| formula | space group | method | remark | atomic volume [Å3/atom] |
|---|---|---|---|---|
| Mn₆MoW₂ | Fmmm, #69 | GGA-PBEsol | doubtful: it relaxed to a cell whose proportions differ from the given one's by over 8% | 12.4 |